Q: What does LDA+U give for a Rh-on-In substitution in indium antimonide (InSb) (1/16 substitution) (remark: doubtful)?
A: The cell spin magnetic moment is 1.136 Bohr magnetons and the maximum spin magnetic moment on a single atom is 0.313 Bohr magnetons.

Task: estimate the HSE06 result for a (11-20)-oriented trigonal niobium molybdenum nitride NbMoN surface (P3m1) (7.7-Å-thick slab) (remark: doubtful).
Answer: electron work function 3.64 eV

Task: estimate the PBEsol result for cubic BaSrLaFeO6 (F-43m) (remark: not the ground state).
Answer: formation enthalpy -2.48 eV atom⁻¹

Q: What does r2SCAN give for a neutral Mg vacancy defect in trigonal MgPb2SSe2 (P3m1) (24 atoms per supercell)?
A: The average outward movement of the atoms coordinating the defect site is 0.181 Å and the maximum atomic displacement in the host lattice is 0.281 Å.

Task: estimate the AM05 result for a Mg-on-Al substitution (site 2 of 4) in orthorhombic InAl4PAs4 (Imm2) (1/20 substitution) (remark: doubtful: it includes the strain energy of another functional's geometry).
Answer: substitution energy 0.88 eV

Q: What does PBEsol give for rhombohedral Ba2GaAl intermetallic (R3m)?
A: The DOS within ~0.4 eV of EF is 0.946 states/eV per atom.

Q: What does AM05 give for a Sn-on-Al substitution (next to 4 Rh and 4 Ru) in tetragonal Ru3RhAl4 intermetallic (P4/mmm) (1/16 substitution) (remark: doubtful)?
A: The DOS within ~0.4 eV of EF is 0.564 states/eV per atom.

Q: What does r²SCAN+rVV10 give for a Fe-on-Pt substitution (14-fold site) in trigonal platinum nickel germanide Pt3Ni4Ge4 (P3m1) (1/9 substitution) (remark: doubtful)?
A: The cell spin magnetic moment is 2.1 Bohr magnetons.